Computed values

With r²SCAN, we obtain for (213̄1) twin in hcp Ru doped with Cl at the boundary (one solute atom per 0.93 nm²) (remark: not checked against measurements; the host has moments that may be an artifact) a free-surface segregation energy, ΔE_seg^FS, relative to substitutional solute in bulk Ru, for the lowest-energy site on either fracture surface (negative = segregation favored) of -6.66 eV.